[DFT (r2SCAN)] amorphous In-Ga-Zn oxide (In:Ga:Zn = 3:2:1), In atom (bonded to 6 O; 3.45 Å from the defect) at an O vacancy holding one H (charge -1; as H on metal; the missing O was bonded to 2 In and 2 Ga; nearest metals Ga at 1.7 Å, Ga at 1.9 Å, In at 2.9 Å, In at 3.4 Å and In at 3.4 Å) (remark: such values missed their lab check, which had only other elements; a learned potential made the glass; it may ionize in a larger cell; metals trap two of the electrons, and in HSE06 such forms are almost never as stable as charge +1; includes a lasting rearrangement of the glass): ¹¹⁵In nuclear quadrupole coupling constant (C_Q) = 106 MHz, η (EFG) = 0.74
[optB88-vdW//rev-vdW-DF2] HCHO(ads) → CH₂(ads) + O(ads) on Ru(0001) with 1.3 nm⁻² of preadsorbed 2,3-dimethylbutadiene, 1.59 nm² cell, dmbd: 2,3-dimethylbutadiene (remark: not checked against measurements): reaction energy at infinite separation of the adsorbed species = -0.94 eV